Computed values

With r²SCAN, we obtain for S at the symmetric (11-22)[1-100] tilt GB in Ru (hcp) (occupying Ru lattice sites, 4.23 solutes per nm²) a closest S-Ru approach of 2.37 Å, a QTAIM (Bader) atomic charge of the S solute of -0.56 e and a Δδn (normal expansion, relative to clean GB) of -0.02 Å.